Simulation summary

Compound; Space group; System; Theory; Remark; Result
HfZr2N3; P-3m1; -; DFT-LDA; -; near-Fermi-level density of states (DOS, window half-width ≈ 0.2 eV) 0.297 states/eV per atom
monoclinic SnPbGe2Se4; Pm; +2.25% (001) biaxial strain; DFT-LDA; -; calculated smallest direct gap 0.702 eV
GaTe; -; nanosheet, ε_biax = -1% in plane; DFT-LDA; -; hole effective mass (harmonic mean over directions) 2.224 mₑ
orthorhombic LuEu2Rh2Si3; Cmcm; -; PBE+U; -; calculated Eg sampled on the k-grid (possibly larger than the full-zone gap, set to 0 when less than 0.1 eV) 0.00 eV
orthorhombic CuHfTiSb3; Pmm2; -; GGA-PBEsol; -; "lattice constant a 3.760 Å; unit cell dimension b 3.847 Å; unit cell dimension c 8.332 Å; crystal density 9.027 g/cm3; ⟨dNN⟩ 2.802 Å"
cubic NaCr7O12; Im-3; -; PBE+U; -; largest local spin magnetic moment μ_spin 3.030 Bohr magnetons
hexagonal CdSmPd; P-62m; -; r²SCAN; doubtful: it includes the strain energy of another functional's geometry; formation energy per atom -0.66 eV/atom
tetragonal IrPd2NiGe2; P-4m2; -; MACE-MPA-0 (machine-learned potential); -; cell volume per atom 15.0 Å3/atom